| formula | space group | system | theory | remark | result |
|---|---|---|---|---|---|
| amorphous Ga-Zn oxide (Ga:Zn = 1:5) | - | O atom (bonded to 1 Ga and 3 Zn; 2.43 Å from the defect) at an O vacancy holding one H (charge -1; as H on metal; the missing O was bonded to 1 Ga and 3 Zn; nearest metals Ga at 1.6 Å, Zn at 1.7 Å, Zn at 2.1 Å, Zn at 2.2 Å and Zn at 3.0 Å) | r2SCAN | such values missed their lab check; a learned potential made the glass; it may ionize in a larger cell; metals trap two of the electrons, and in HSE06 such forms are almost never as stable as charge +1 | quadrupole coupling C_Q of ¹⁷O -3.27 MHz; field-gradient asymmetry η 0.78 |
| clean (110) facet of NiAl | - | ordered monolayer of the amine C12H27N (R-NH2 → RNH2*, R = dodecyl), 3.46 molecules per nm², 2 per cell | BEEF-vdW on rev-vdW-DF2 geometries | not checked against measurements | reaction energy per molecule (from the uncoated surface and the gas, negative if favourable) -1.18 eV; work function of the uncoated surface 4.91 eV |
| amorphous indium-zinc oxide (2:1 In:Zn) | - | H atom (of a hydroxyl; nearest O at 0.970 and 2.41 Å; its O has In at 2.21 Å (which has 6 O), In at 2.30 Å (5 O), In at 2.37 Å (6 O)) at interstitial H (charge +1; as a hydroxyl; nearest metals In at 2.6 Å, In at 2.6 Å, In at 2.9 Å, In at 3.4 Å and In at 3.5 Å) | LAK on r2SCAN geometries | such values missed their lab check, which had only other elements; a learned potential made the glass | quadrupole coupling C_Q of ²H 0.291 MHz; field-gradient asymmetry η 0.07 |
| an O vacancy near the interface of HfO2 on Ge(001) | - | 3.5 Å into the amorphous HfO2 from interface 2, the lower (001) face of Ge against HfO2, at a site bonded to 3 Hf, Fermi level at the VBM of Ge, against O2 molecules | HISS | one site in one model; a lower structure may be missing; not checked against measurements | formation energy (charge +2) 2.17 eV |
| O2 on an initially clean (110) surface of GaP | - | coverage 0.80 per nm², intact | ωB97M-V//r2SCAN+rVV10 | the same calculation in r2SCAN+rVV10 missed its lab check; at best metastable, as a reacted form is lower in r2SCAN+rVV10 | adsorption energy (negative if bound) -0.81 eV |
| amorphous indium-gallium oxide (3:1 In:Ga) | - | O atom (bonded to 3 In and 1 Ga at 1.86 to 2.33 Å), defect-free, quenched sample 7 | HSE06 on r2SCAN geometries | such values missed their lab check; a learned potential made the glass | quadrupole coupling C_Q of ¹⁷O -2.23 MHz |
| single Rh_Si defect 0.4 Å beneath the Si-terminated TaSi2(10-12) surface | - | - | rev-vdW-DF2 | this method missed its lab check on pure metals | substitution energy (Rh taken from solid Rh, Si returned to solid Si) 0.76 eV; segregation energy (from the like site 4.2 Å deep, negative if this site is favored) -0.38 eV |
| alpha-quartz SiO2 | P3221 | Ga on Si's site next to interstitial Li, charge +1, spin 1/2, about C1 symmetry, nucleus: O with 1 Si at 1.70 Å and 1 Ga at 1.93 Å, with the most spin | r2SCAN on HSE06 geometries | HSE06, which gave the structure, may spread the hole too far; in a test radical the isotropic part was over 25% off the all-electron value | isotropic ¹⁷O hyperfine coupling a -83.5 MHz; axial ¹⁷O hyperfine coupling b (A∥ = a + 2b) -106 MHz |
| otherwise H-saturated Si(110) surface | - | band of the scissor of BH2 bonded to Ge (one mode per cell) at the reacting site after the step BH3(g) → BH2* + H* (at two bonded surface atoms (bare Ge and bare Ge)), 1.3 nm² cell | rev-vdW-DF2 | not checked against measurements; the product may have lower forms | infrared intensity (per cell, field normal to the surface) 15 km/mol |
| wurtzite AlN | - | point defect Na_{Al}, charge +1, spin 3/2, about C3v symmetry, nucleus: Al with 4 N at 1.87 to 1.91 Å, 1.91 Å from the atom with the most spin, mean of 3 alike | DD-PBE0 on HSE06 geometries | - | quadrupole coupling eQVzz/h of ²⁷Al 6.03 MHz; net spin on the atom (in its Voronoi cell) 0.001 electrons |
| ordered Hf0.5Zr0.5O2 | #7 | point defect W_{Hf}, polar orthorhombic phase, Hf and Zr in alternate (001) planes, charge -2, spin 1, about C1 symmetry, nucleus: O with 1 Hf at 2.03 Å, 2 Zr at 2.08 to 2.81 Å and 1 W at 2.10 Å, 2.1 Å from the atom with the most spin | r2SCAN on HSE06 geometries | this charge is never the stable one; in a test radical the isotropic part was over 25% off the all-electron value | isotropic ¹⁷O hyperfine coupling a -1.43 MHz; axial ¹⁷O hyperfine coupling b (A∥ = a + 2b) 2.18 MHz |
| the first intermediate in the aqueous cleavage of the Si-O bond of Si(OSi(OH)3)F2-OSi(OH)3 (a cluster model of SiO2) by water (helped by H3PO4) | - | 3 further explicit waters, etchant at 1 mol/L, associative path; at this point: adduct | B3LYP-D4/C-PCM | - | Si-O distance (bond to the leaving group) 1.635 Å |
| amorphous Ga-Zn oxide (Ga:Zn = 1:2) | - | O atom (bonded to 1 Ga and 2 Zn at 1.82 to 1.94 Å), defect-free, quenched sample 6 | r2SCAN | such values missed their lab check; a learned potential made the glass | quadrupole coupling C_Q of ¹⁷O 4.69 MHz; field-gradient asymmetry η 0.71 |
| InGaZnO4 | P2/m | N on O's site next to N on O's site, Ga and Zn ordered in rows, charge +1, spin 1/2, on the O site with 2 Ga and 2 Zn at a mean 1.99 Å and the O site with 2 Ga and 2 Zn at a mean 1.99 Å, about C2h symmetry, nucleus: In with 6 O at 2.17 to 2.22 Å, 5.34 Å from the atom with the most spin, mean of 4 alike | DD-PBE0 on HSE06 geometries | the isotropic part lacks core polarization | isotropic ¹¹⁵In hyperfine coupling a 1.31 MHz; axial ¹¹⁵In hyperfine coupling b (A∥ = a + 2b) 0.19 MHz |
| Mo2C | #60 | zirconium diffusion via vacancies, on Mo's site, paired with a vacancy of Mo, axes a < c < b | optB86b-vdW on r2SCAN geometries | not checked against measurements; activation energies built on it missed their lab check | migration barrier (within the (010) plane) 2.59 eV; upper bound on the migration barrier (in all three dimensions) 2.68 eV; top of the highest hop in which the guest moves (above the lowest guest-vacancy pair) 1.67 eV |
| amorphous In-Ga-Zn-O (In:Ga:Zn = 2:1:3) | - | Zn atom (bonded to 4 O; 3.84 Å from the defect) at an O vacancy holding one H (charge -1; as H on metal; the missing O was bonded to 3 In and 1 Zn; nearest metals In at 2.0 Å, In at 2.1 Å, Zn at 2.4 Å, Zn at 3.2 Å and Zn at 3.2 Å) | r2SCAN | such values missed their lab check; a learned potential made the glass; it may ionize in a larger cell; metals trap two of the electrons, and in HSE06 such forms are almost never as stable as charge +1; includes a lasting rearrangement of the glass | quadrupole coupling C_Q of ⁶⁷Zn 21.8 MHz; field-gradient asymmetry η 0.04 |